Simulation summary

DFT (r2SCAN) gives Sr2AuP [R3m] an average electron effective mass of 0.40 m_e.

r²SCAN+rVV10 gives rhombohedral BaAuH₃ [R3m, rhombohedral] an average electron effective mass of 0.31 m_e.

hybrid DFT (HSE06) predicts that monoclinic Li₄IrO₄ [C2/m, monoclinic] (remark: not the ground state; doubtful) has an average electron effective mass of 2.06 m_e.

HSEsol predicts that BaTiF6 [Fm-3m] (remark: doubtful) has an average electron effective mass of 4.25 m_e.

DFT (PBEsol) gives rhombohedral ScGaCO [R3̄m, rhombohedral] an average electron effective mass of 0.70 m_e.

SCAN+rVV10 gives Al2SeS [R3m] (remark: doubtful: it relaxed to a cell whose proportions differ from the given one's by over 8%) an average electron effective mass of 0.13 m_e.

DFT (LDA) predicts that monoclinic ordered Cd₀.₅Zn₀.₅GeO₂ [Pm, monoclinic] (remark: doubtful: it relaxed to a cell whose proportions differ from the given one's by over 8%) has an average electron effective mass of 0.52 m_e.

r²SCAN+D4 predicts that CsHgInCl6 [P312] has an average electron effective mass of 0.76 m_e.

DFT (r2SCAN) gives tetragonal MgZnCdBeSe₄ [I4̄, tetragonal] an average electron effective mass of 0.18 m_e.

HISS+SOC gives monoclinic CaBiS₃ [C2/m, monoclinic] an average electron effective mass of 0.37 m_e.

DFT (r2SCAN) predicts that RbLiMgO2 [C2/m] has an average electron effective mass of 0.42 m_e.

r²SCAN+D3(BJ) predicts that rhombohedral B₂Ga₂Al₃As₇ [R3m, rhombohedral] has an average electron effective mass of 0.12 m_e.

DFT (PBEsol) gives monoclinic ordered MnCd₀.₅Hg₀.₅S₁.₅Se₀.₅ [Pm, monoclinic] (remark: not the ground state) an average electron effective mass of 0.07 m_e.

DFT (LDA) gives tetragonal AgAlSiTe₄ [I4̄, tetragonal] an average electron effective mass of 0.40 m_e.

DFT (r2SCAN) predicts that cubic Cu₆SnWSe₈ [F4̄3m, cubic] has an average electron effective mass of 0.10 m_e.

DFT (LDA) gives TaRhPb [F-43m] an average electron effective mass of 0.26 m_e.

DFT (LDA) predicts that ScInPbCl6 [P312] (remark: doubtful: it relaxed to a cell whose proportions differ from the given one's by over 8%) has an average electron effective mass of 2.60 m_e.

DFT (r2SCAN) predicts that Li2ZnSnS2Se2 [C2] has an average electron effective mass of 0.24 m_e.

DFT (r2SCAN) gives rhombohedral Ba₃SeO₆ [R3̄, rhombohedral] an average electron effective mass of 0.61 m_e.

DFT (LDA) gives monoclinic ordered Cd₀.₅Zn₀.₂₅Hg₀.₂₅Te [Pm, monoclinic] an average electron effective mass of 0.03 m_e.

LMBJ gives monoclinic Al₂Ga₂SnSb₂Te [C2, monoclinic] an average electron effective mass of 0.19 m_e.

hybrid DFT (HSE06) gives GaAl4P4As [R3m] an average electron effective mass of 0.32 m_e.

DFT (PBEsol) gives rhombohedral Y₃InCu₄O₈ [R3̄m, rhombohedral] an average electron effective mass of 0.78 m_e.

r²SCAN+D3(BJ) gives K2AuLiS2 [C2/m] an average electron effective mass of 0.68 m_e.

hybrid DFT (HSE06) gives cubic KNa₂As [Fm3̄m, cubic] an average electron effective mass of 0.11 m_e.

r²SCAN+D3(BJ)-ATM gives Na2TlTaSe4 [I-42m] an average electron effective mass of 1.03 m_e.

DFT (r2SCAN) predicts that rhombohedral LiAg₃TiSeS₃ [R3m, rhombohedral] has an average electron effective mass of 1.80 m_e.

DFT (r2SCAN) gives rhombohedral Cd₅Be₃Se₄Te₄ [R3m, rhombohedral] an average electron effective mass of 0.15 m_e.

r²SCAN+SOC predicts that tetragonal Ba₃BN₃ [P4/mmm, tetragonal] has an average electron effective mass of 0.43 m_e.

TASK predicts that tetragonal magnesium indium sulfide [I4̄2m, tetragonal] has an average electron effective mass of 0.29 m_e.

rVV10 predicts that Zr2PtS6 [P-3m1] has an average electron effective mass of 0.63 m_e.

DFT (r2SCAN) gives rhombohedral ordered K₂Se₀.₅Te₀.₅ [R3̄m, rhombohedral] an average electron effective mass of 0.33 m_e.